DFT results

Q: What does HSE06 fit to orders, Monte Carlo give for CaZn3Fe8O16 (calcium zinc iron oxide) (C2, monoclinic) (transition: Curie)?
A: The Curie temperature from HSE06 energy mapping is 245 K.

Q: What does HSE06 fit to orders, Monte Carlo give for double perovskite NiMnSc2O6 (couplings: orders-hse06, transition: Curie, tesla: 5)?
A: The Curie temperature from HSE06 energy mapping is 13 K.